Formula, Symmetry, Theory, Volume per atom [Å3/atom]
Cs₂BaPb₂Te₄, #12, PBEsol, 42
PtFe15, Pm-3m, MACE-MPA-0 (machine-learned potential), 12